Computed values

## Rb5NaSe3 (Amm2)
r2SCAN meta-GGA results
ε_elec from r2SCAN: 3.59

## La2MgBe2Si2O10 (#14)
r2SCAN meta-GGA results
ε_elec from r2SCAN: 3.33

## NaLa2TaO6 (#146)
r2SCAN meta-GGA results
ε_elec from r2SCAN: 4.23

## Sr3Ca3P4 (P3m1)
r2SCAN meta-GGA results
ε_elec from r2SCAN: 6.04

## NaAuO2 (C2/m)
r2SCAN meta-GGA results
ε_elec from r2SCAN: 4.45

## KBaAs (#129)
r2SCAN meta-GGA results
ε_elec from r2SCAN: 7.30

## PbSn3O8 (Cmmm)
r2SCAN meta-GGA results
ε_elec from r2SCAN: 4.69

## Rb2OsO2Cl4 (#139)
r2SCAN meta-GGA results
ε_elec from r2SCAN: 2.91

## Li4AgI5 (#82)
r2SCAN meta-GGA results
ε_elec from r2SCAN: 3.35

## Hg2MoSe2 (#156)
r2SCAN meta-GGA results
ε_elec from r2SCAN: 23.29

## Pb2LuSbO6 (Fm-3m)
r2SCAN meta-GGA results
ε_elec from r2SCAN: 5.62

## Tl2HgGeTe4 (#121)
r2SCAN meta-GGA results
ε_elec from r2SCAN: 14.15